DFT results

When PbS (Fm-3m) is measured, the band gap is 0.42 eV (300 K).
Q: What does r²SCAN+rVV10 give for orthorhombic PbS (lead sulphide) [Pnma]?
A: The computed energy gap is 1.43 eV.

Task: estimate the HSE result for tetragonal CuGa3P2S2 [P-4m2].
Answer: computed energy gap 1.92 eV